Formula	Symmetry	System	Theory	Result
tetragonal Sr₄As₂O	#139	-	HSE06	calculated minimum direct band gap 1.91 eV
hexagonal Mn₃Ir	#194	-	r2SCAN	mean atomic volume 14.1 Å3/atom
SnGeS4	I-4	-	r2SCAN	ρ_calc 3.33 g/cm3; decomposition energy ΔE_d (compound minus competing phases) 40 meV per atom; atomisation energy per atom 3.57 eV atom⁻¹
monoclinic Ca₂Pt₂Ge	#15	(111̄) face	r2SCAN	E_vac − E_F 3.06 eV
monoclinic BaSi₇N₁₀	#7	-	r2SCAN	mean atomic volume 11.8 Å3/atom
trigonal Ti₃NbIn₂N₂	#156	-	PBEsol	magnetization M 0.00 μB/atom
CaFeSi2O6	C2/c	bands: r2scan	constrained RPA (on r2SCAN's bands without spin)	constrained-RPA on-site interaction U for the frontier d manifold 6.3 eV; cRPA Hund's coupling J for the frontier d bands 0.59 eV; U/W for the frontier d manifold in the constrained random-phase approximation 2.28
trigonal Ti₆CN	#163	-	r2SCAN	shear modulus μ 50 GPa; elastic modulus 136 GPa